DFT results

BaPdInSn2 (I4mm) by SevenNet-l3i5 (machine-learned potential) -> GH 14.54 GPa, E_VRH 40.13 GPa, single-crystal elastic constant C11 69.69 GPa, single-crystal elastic constant C12 40.13 GPa, single-crystal elastic constant C13 51.62 GPa, single-crystal elastic constant C33 85.93 GPa
YAg2In4 (#123) by PET-MAD-S 1.6 (machine-learned potential) -> GH 26.24 GPa, E_VRH 68.66 GPa, single-crystal elastic constant C11 93.98 GPa, single-crystal elastic constant C12 31.30 GPa, single-crystal elastic constant C13 49.08 GPa, single-crystal elastic constant C33 93.55 GPa
In2S3 (#12) by r2SCAN -> GH 30.57 GPa, E_VRH 75.83 GPa, Poisson's ratio from the Hill-averaged bulk and shear moduli 0.240, vL (polycrystal) 4.380 km/s, transverse sound velocity vt of the polycrystalline aggregate 2.561 km/s
Ga2Al2As3Bi (Cmm2) by GFN1-xTB (tight binding) -> GH 20.72 GPa, E_VRH 54.42 GPa, Poisson's ratio from the Hill-averaged bulk and shear moduli 0.313, vL (polycrystal) 3.916 km/s, transverse sound velocity vt of the polycrystalline aggregate 2.042 km/s, θD from the mean sound velocity 229.0 K
Na3F2Cl (#164) by PET-MAD-S 1.6 (machine-learned potential) -> GH 24.82 GPa, E_VRH 61.92 GPa, single-crystal elastic constant C11 72.24 GPa, single-crystal elastic constant C12 25.57 GPa, single-crystal elastic constant C13 27.18 GPa, single-crystal elastic constant C33 63.68 GPa
Mg2CdS2Se (#36) by PET-OMat-S (machine-learned potential) -> GH 17.88 GPa, E_VRH 48.02 GPa, Poisson's ratio from the Hill-averaged bulk and shear moduli 0.343, vL (polycrystal) 4.731 km/s, transverse sound velocity vt of the polycrystalline aggregate 2.315 km/s, θD from the mean sound velocity 264.0 K
Mg2ScPd3 (#123) by PET-OMAD-S (machine-learned potential) -> GH 28.44 GPa, E_VRH 77.89 GPa, single-crystal elastic constant C11 113.0 GPa, single-crystal elastic constant C12 94.29 GPa, single-crystal elastic constant C13 92.32 GPa, single-crystal elastic constant C33 111.9 GPa
ordered In0.5Al2.5N2Sb (#146) by PET-OMat-S (machine-learned potential) -> GH 33.42 GPa, E_VRH 87.88 GPa, single-crystal elastic constant C11 146.5 GPa, single-crystal elastic constant C12 61.12 GPa, single-crystal elastic constant C13 42.23 GPa, single-crystal elastic constant C33 131.4 GPa
Ag2Ni3As (R-3m) by MACE-MPA-0 (machine-learned potential) -> GH 45.08 GPa, E_VRH 120.2 GPa, single-crystal elastic constant C11 166.3 GPa, single-crystal elastic constant C12 88.36 GPa, single-crystal elastic constant C13 87.71 GPa, single-crystal elastic constant C33 231.2 GPa
Ti5Ru (#123) by PET-OMat-S (machine-learned potential) -> GH 48.80 GPa, E_VRH 128.9 GPa, single-crystal elastic constant C11 215.5 GPa, single-crystal elastic constant C12 70.05 GPa, single-crystal elastic constant C13 93.08 GPa, single-crystal elastic constant C33 145.6 GPa
Rb2MgI3Cl (#71) by PBEsol -> GH 6.37 GPa, E_VRH 16.93 GPa, ω_max(Γ) of the simulation cell 263.9 cm^-1, Poisson's ratio from the Hill-averaged bulk and shear moduli 0.330, vL (polycrystal) 2.552 km/s, transverse sound velocity vt of the polycrystalline aggregate 1.285 km/s
Nb3Mo3Ge2Si (P-62m) by SevenNet-0 (machine-learned potential) -> GH 36.65 GPa, E_VRH 102.4 GPa, single-crystal elastic constant C11 219.5 GPa, single-crystal elastic constant C12 147.1 GPa, single-crystal elastic constant C13 145.7 GPa, single-crystal elastic constant C33 178.1 GPa
Li5Pt (#189) by MACE-MPA-0 (machine-learned potential) -> GH 10.73 GPa, E_VRH 28.51 GPa, single-crystal elastic constant C11 36.80 GPa, single-crystal elastic constant C12 23.13 GPa, single-crystal elastic constant C13 16.37 GPa, single-crystal elastic constant C33 68.50 GPa
ZnNiP (#129) by PET-OMat-S (machine-learned potential) -> GH 48.07 GPa, E_VRH 127.2 GPa, single-crystal elastic constant C11 176.9 GPa, single-crystal elastic constant C12 63.44 GPa, single-crystal elastic constant C13 96.23 GPa, single-crystal elastic constant C33 244.4 GPa
Ca2Os2Si2C (#12) by PET-OMat-S (machine-learned potential) -> GH 59.03 GPa, E_VRH 148.6 GPa, ω_max(Γ) of the simulation cell 898.3 cm^-1, Poisson's ratio from the Hill-averaged bulk and shear moduli 0.258, vL (polycrystal) 5.038 km/s, transverse sound velocity vt of the polycrystalline aggregate 2.877 km/s
ordered Ta0.75Nb0.25Rh (#139) by PET-OMat-S (machine-learned potential) -> GH 68.97 GPa, E_VRH 187.6 GPa, single-crystal elastic constant C11 338.5 GPa, single-crystal elastic constant C12 137.7 GPa, single-crystal elastic constant C13 181.3 GPa, single-crystal elastic constant C33 332.6 GPa
Sn7SSe5Te (#160) by PBEsol -> GH 31.10 GPa, E_VRH 78.44 GPa, single-crystal elastic constant C11 95.41 GPa, single-crystal elastic constant C12 28.18 GPa, single-crystal elastic constant C13 42.27 GPa, single-crystal elastic constant C33 76.58 GPa
D022 NbAl3 (#139) by PET-OMAD-S (machine-learned potential) -> GH 85.34 GPa, E_VRH 205.1 GPa, single-crystal elastic constant C11 211.2 GPa, single-crystal elastic constant C12 104.9 GPa, single-crystal elastic constant C13 35.81 GPa, single-crystal elastic constant C33 256.2 GPa
SrIrAs (P63/mmc) by PET-OMat-S (machine-learned potential) -> GH 26.35 GPa, E_VRH 71.19 GPa, single-crystal elastic constant C11 154.0 GPa, single-crystal elastic constant C12 112.5 GPa, single-crystal elastic constant C13 40.65 GPa, single-crystal elastic constant C33 88.26 GPa
Sc2NiZn (#225) by PET-OMat-S (machine-learned potential) -> GH 30.38 GPa, E_VRH 81.59 GPa, single-crystal elastic constant C11 117.9 GPa, single-crystal elastic constant C12 70.70 GPa, single-crystal elastic constant C44 35.98 GPa, Poisson's ratio from the Hill-averaged bulk and shear moduli 0.343
MgCd2BeS4 (Pm) by SevenNet-0 (machine-learned potential) -> GH 20.05 GPa, E_VRH 53.84 GPa, Poisson's ratio from the Hill-averaged bulk and shear moduli 0.343, vL (polycrystal) 4.812 km/s, transverse sound velocity vt of the polycrystalline aggregate 2.355 km/s, θD from the mean sound velocity 280.3 K
Mg4P2O (#139) by LDA -> GH 59.89 GPa, E_VRH 147.8 GPa, single-crystal elastic constant C11 186.7 GPa, single-crystal elastic constant C12 29.27 GPa, single-crystal elastic constant C13 57.43 GPa
ordered Mg0.5Cd0.5GeP2 (#82) by PET-OMat-S+D3(BJ) (machine-learned potential) -> GH 34.19 GPa, E_VRH 88.31 GPa, single-crystal elastic constant C11 106.5 GPa, single-crystal elastic constant C12 55.05 GPa, single-crystal elastic constant C13 56.26 GPa, single-crystal elastic constant C33 89.49 GPa
Hf2FeRh (#123) by PET-OMat-S (machine-learned potential) -> GH 47.60 GPa, E_VRH 130.4 GPa, single-crystal elastic constant C11 209.1 GPa, single-crystal elastic constant C12 132.9 GPa, single-crystal elastic constant C13 149.4 GPa, single-crystal elastic constant C33 223.9 GPa
ordered Hg0.5Zn0.5Se (#26) by LDA -> GH 20.41 GPa, E_VRH 55.25 GPa, Poisson's ratio from the Hill-averaged bulk and shear moduli 0.353, vL (polycrystal) 3.555 km/s, transverse sound velocity vt of the polycrystalline aggregate 1.694 km/s, θD from the mean sound velocity 194.7 K
AlAs, under 4.5 GPa pressure by PBEsol -> GH 39.29 GPa, E_VRH 103.0 GPa, single-crystal elastic constant C11 124.7 GPa, single-crystal elastic constant C12 73.88 GPa, single-crystal elastic constant C44 52.64 GPa; vs measured: AlAs (F-43m) at ambient pressure: shear modulus 42.4 GPa, Young's modulus 116 GPa; AlAs (zinc blende, F-43m) at ambient pressure: C44 59.5 GPa (300 K); AlAs (zincblende, F-43m) at ambient pressure: C11 119 GPa (298 K), C12 57 GPa (298 K)
CrAs2 (#187) by WC -> GH 51.62 GPa, E_VRH 133.9 GPa, single-crystal elastic constant C11 143.9 GPa, single-crystal elastic constant C12 78.49 GPa, single-crystal elastic constant C13 67.20 GPa, single-crystal elastic constant C33 323.2 GPa
CaMnSiCO6 (#146) by PET-OMat-S (machine-learned potential) -> GH 25.60 GPa, E_VRH 69.11 GPa, ω_max(Γ) of the simulation cell 1334 cm^-1, energy relative to the composition-weighted average of CaMnC2O6 and CaMnSi2O6 in their R-3 forms 30.97 meV per atom, Poisson's ratio from the Hill-averaged bulk and shear moduli 0.350, vL (polycrystal) 6.018 km/s
Ca4AsSe2Cl (#139) by PET-OMAD-S (machine-learned potential) -> GH 29.20 GPa, E_VRH 71.62 GPa, single-crystal elastic constant C11 108.8 GPa, single-crystal elastic constant C12 14.52 GPa, single-crystal elastic constant C13 16.37 GPa, single-crystal elastic constant C33 82.83 GPa
RuNi2Ga3 (#123) by MACE-MPA-0 (machine-learned potential) -> GH 57.98 GPa, E_VRH 155.7 GPa, single-crystal elastic constant C11 216.9 GPa, single-crystal elastic constant C12 140.8 GPa, single-crystal elastic constant C13 133.2 GPa, single-crystal elastic constant C33 237.0 GPa
Ru2Al2Ge (P-3m1) by MACE-MPA-0 (machine-learned potential) -> GH 67.52 GPa, E_VRH 176.5 GPa, single-crystal elastic constant C11 234.4 GPa, single-crystal elastic constant C12 114.8 GPa, single-crystal elastic constant C13 103.5 GPa, single-crystal elastic constant C33 259.4 GPa
NiCo2Sn2 (#156) by PET-OMat-S (machine-learned potential) -> GH 52.70 GPa, E_VRH 138.9 GPa, single-crystal elastic constant C11 202.8 GPa, single-crystal elastic constant C12 113.9 GPa, single-crystal elastic constant C13 62.29 GPa, single-crystal elastic constant C33 258.2 GPa